{"formula": "orthorhombic WSi₃C₄", "sg": "Fmm2", "xc": "DFT-r2SCAN", "density [g/cm^3]": 5.849, "mean nearest-neighbour distance [angstrom]": 1.921, "mean separation ⟨d⟩ between tungsten and its 4 closest neighbors [angstrom]": 2.026}
{"formula": "monoclinic Mg₄Zr₂Ag₃AuGa₄", "sg": "Pm", "xc": "DFT-r2SCAN", "density [g/cm^3]": 6.722, "mean nearest-neighbour distance [angstrom]": 2.692, "cell parameter a [angstrom]": 7.626, "unit-cell parameter b [angstrom]": 4.402, "unit-cell edge length c [angstrom]": 8.341, "β (conventional cell) [°]": 107.8}
{"formula": "SnGe6Se3S2Te2", "sg": "Imm2", "xc": "DFT-r2SCAN", "density [g/cm^3]": 5.313, "mean nearest-neighbour distance [angstrom]": 2.635, "cell parameter a [angstrom]": 3.939, "unit-cell parameter b [angstrom]": 5.794, "unit-cell edge length c [angstrom]": 30.42, "mean separation ⟨d⟩ between selenium and its 6 closest neighbors [angstrom]": 2.931}
{"formula": "orthorhombic NiCoRuSi₂", "sg": "Pmma", "xc": "DFT-r2SCAN", "density [g/cm^3]": 7.376, "mean nearest-neighbour distance [angstrom]": 2.382, "cell parameter a [angstrom]": 4.868, "unit-cell parameter b [angstrom]": 3.799, "unit-cell edge length c [angstrom]": 6.692, "mean separation ⟨d⟩ between cobalt and its 10 closest neighbors [angstrom]": 2.413}
{"formula": "B3AlNAsP2", "sg": "Pm", "xc": "DFT-r2SCAN", "density [g/cm^3]": 3.572, "mean nearest-neighbour distance [angstrom]": 1.840, "cell parameter a [angstrom]": 5.666, "unit-cell parameter b [angstrom]": 3.239, "unit-cell edge length c [angstrom]": 5.679, "β (conventional cell) [°]": 110.3}
{"formula": "trigonal Pt₂SeS₃", "sg": "P3̄m1", "xc": "r²SCAN+D3(BJ)", "density [g/cm^3]": 8.128, "mean nearest-neighbour distance [angstrom]": 2.406, "cell parameter a [angstrom]": 7.178, "unit-cell edge length c [angstrom]": 5.176, "mean separation ⟨d⟩ between sulfur and its 3 closest neighbors [angstrom]": 2.389, "mean separation ⟨d⟩ between selenium and its 3 closest neighbors [angstrom]": 2.507}
{"formula": "orthorhombic Ag₂Zn₄AlGaO₈", "sg": "Amm2", "xc": "DFT-HSE06", "density [g/cm^3]": 5.817, "mean nearest-neighbour distance [angstrom]": 1.919, "cell parameter a [angstrom]": 6.839, "unit-cell parameter b [angstrom]": 6.837, "unit-cell edge length c [angstrom]": 8.571, "mean separation ⟨d⟩ between aluminum and its 4 closest neighbors [angstrom]": 1.772}
{"formula": "Hf4TiMoSi4", "sg": "P4/m", "xc": "DFT-r2SCAN", "density [g/cm^3]": 9.594, "mean nearest-neighbour distance [angstrom]": 2.553, "cell parameter a [angstrom]": 6.719, "unit-cell edge length c [angstrom]": 3.719, "mean separation ⟨d⟩ between hafnium and its 4 closest neighbors [angstrom]": 2.705, "mean separation ⟨d⟩ between titanium and its 4 closest neighbors [angstrom]": 2.635}
{"formula": "orthorhombic Ca₂Ni₆Cu₃Ag", "sg": "Imm2", "xc": "DFT-r2SCAN", "density [g/cm^3]": 7.047, "mean nearest-neighbour distance [angstrom]": 2.500, "cell parameter a [angstrom]": 4.956, "unit-cell parameter b [angstrom]": 8.091, "unit-cell edge length c [angstrom]": 8.589, "mean separation ⟨d⟩ between copper and its 6 closest neighbors [angstrom]": 2.456}
{"formula": "cubic KAg₃ZrS₄", "sg": "P4̄3m", "xc": "DFT-r2SCAN", "density [g/cm^3]": 3.929, "mean nearest-neighbour distance [angstrom]": 2.551, "cell parameter a [angstrom]": 6.266, "mean separation ⟨d⟩ between sulfur and its 5 closest neighbors [angstrom]": 2.662}
{"formula": "monoclinic TiCu₅Au₄", "sg": "C2/m", "xc": "DFT-r2SCAN", "density [g/cm^3]": 13.32, "mean nearest-neighbour distance [angstrom]": 2.670, "cell parameter a [angstrom]": 8.391, "unit-cell parameter b [angstrom]": 3.885, "unit-cell edge length c [angstrom]": 8.842, "β (conventional cell) [°]": 93.66}
{"formula": "Hf9TaNb2O3", "sg": "P-3m1", "xc": "DFT-r2SCAN", "density [g/cm^3]": 12.88, "mean nearest-neighbour distance [angstrom]": 2.397, "cell parameter a [angstrom]": 6.262, "unit-cell edge length c [angstrom]": 7.675, "mean separation ⟨d⟩ between niobium and its 12 closest neighbors [angstrom]": 3.134, "mean separation ⟨d⟩ between tantalum and its 12 closest neighbors [angstrom]": 3.128}
{"formula": "Ir4Cu3Pd", "sg": "C222", "xc": "DFT-r2SCAN", "density [g/cm^3]": 16.56, "mean nearest-neighbour distance [angstrom]": 2.642, "cell parameter a [angstrom]": 5.353, "unit-cell parameter b [angstrom]": 7.456, "unit-cell edge length c [angstrom]": 5.357, "mean separation ⟨d⟩ between copper and its 12 closest neighbors [angstrom]": 2.661}
{"formula": "tetragonal U₄N₄ICl₃", "sg": "I4mm", "xc": "DFT-PBEsol", "density [g/cm^3]": 8.532, "mean nearest-neighbour distance [angstrom]": 2.515, "cell parameter a [angstrom]": 5.317, "unit-cell edge length c [angstrom]": 17.09, "mean separation ⟨d⟩ between chlorine and its 13 closest neighbors [angstrom]": 3.401, "mean separation ⟨d⟩ between iodine and its 13 closest neighbors [angstrom]": 3.602}
{"formula": "trigonal BaAlAsPO₈", "sg": "P3m1", "xc": "DFT-r2SCAN", "density [g/cm^3]": 3.890, "mean nearest-neighbour distance [angstrom]": 1.728, "cell parameter a [angstrom]": 5.190, "unit-cell edge length c [angstrom]": 7.286, "mean separation ⟨d⟩ between phosphorus and its 4 closest neighbors [angstrom]": 1.535}
{"formula": "monoclinic Ag₂Cu₂AlInGa₂Se₄Te₄", "sg": "C2", "xc": "DFT-HSE06", "density [g/cm^3]": 5.553, "mean nearest-neighbour distance [angstrom]": 2.531, "cell parameter a [angstrom]": 8.601, "unit-cell parameter b [angstrom]": 11.82, "unit-cell edge length c [angstrom]": 8.533, "β (conventional cell) [°]": 90.86}